{"compound": "Fe₂Ni₂Pd₃", "space_group": "Cm", "method": "HSE06", "D(E) averaged from about 0.4 eV below to about 0.4 eV above EF [states/eV per atom]": 0.364, "spin polarization around the Fermi energy [%]": -36.08, "highest spin moment of any atom [Bohr magnetons]": 3.397}
{"compound": "Al₄Co₃Ni₂Ru₃ (100)", "space_group": "P2/m", "system": "6.1 Å thin film", "method": "HSE06", "remark": "doubtful: it includes the strain energy of another functional's geometry", "surface energy [J/m²]": 1.96}
{"compound": "Ba₂S₃Sr (001)", "space_group": "Immm", "system": "13.2 Å thin film", "method": "HSE06", "calculated minimum vertical band gap [eV]": 3.030}
{"compound": "PbSnTi₄", "space_group": "Amm2", "method": "PET-OMAD-S (machine-learned potential)", "mean atomic volume [A^3/atom]": 18.2}
{"compound": "wurtzite ZnS", "space_group": "P63mc", "system": "Ta substituting for Zn, 1 in 18", "method": "PBEsol", "remark": "doubtful: the moment doesn't fit the electron count, so bands are partly filled on this k-mesh", "calculated largest spacing between adjacent energy levels near the Fermi level [eV]": 1.789, "calculated gap between the highest occupied and lowest unoccupied levels [eV]": 0.000, "experimental value": "undoped ZnS (2H, P63mc): band gap = 3.91 eV (2 K, gap at Gamma)"}
{"compound": "AsNb₃P₃Ta", "space_group": "C2", "method": "r²SCAN+rVV10", "calculated gap between the highest occupied and lowest unoccupied levels [eV]": 0.000}
{"compound": "Ag₂Cu₄Ni (112̄0)", "space_group": "R3m", "system": "5.3 Å thin film", "method": "HSEsol", "remark": "doubtful: it includes the strain energy of another functional's geometry", "surface energy [J/m²]": 1.21}
{"compound": "CV₃ (010)", "space_group": "Pnma", "system": "16.4 Å thin film", "method": "HISS", "D(E) averaged from about 0.2 eV below to about 0.2 eV above EF [states/eV per atom]": 0.480}
{"compound": "Ca₃Ge₂La", "space_group": "Pmc2₁", "method": "r2SCAN", "unit-cell parameter a [angstrom]": 4.812, "b lattice parameter [angstrom]": 9.185, "c lattice constant [angstrom]": 7.732, "ρ [g/cm³]": 3.930, "⟨dNN⟩ [angstrom]": 3.048, "minimum interatomic distance [angstrom]": 2.970}
{"compound": "In2Ga2PAs3", "space_group": "Pm", "system": "neutral P-on-In antisite (site 2 of 4), 32-atom cell, from the pure elements", "method": "HSE06", "remark": "doubtful: it includes the strain energy of another functional's geometry", "ΔEf [eV]": 2.66}
{"compound": "Sn₄Sr", "space_group": "Cmcm", "method": "HSE06", "remark": "doubtful: it includes the strain energy of another functional's geometry", "ΔEf [eV/atom]": -0.27}
{"compound": "InV₂ (110)", "space_group": "I4/mmm", "system": "11.2 Å thin film", "method": "r2SCAN", "surface energy [J/m²]": 1.97}